MnCr₂SiSe₆ (R3, #146), +2% biaxial strain parallel to (0001); hybrid DFT (HSE06); out-of-plane strain ε⊥ for the (0001) orientation -1.619 %
Ru2IrO6 (P-3m1), -0.8% biaxial strain in the (0001) plane; DFT (r2SCAN); out-of-plane strain ε⊥ for the (0001) orientation 0.976 %